Simulation summary

Al₂GaSb₃ (P3m1, no. 156), P3m1 ordering, 17% unlike pairs / r²SCAN+D4 / heat of formation: -0.2 eV per atom
SnInPd (R3m, no. 160) / PBEsol / heat of formation: -0.2 eV per atom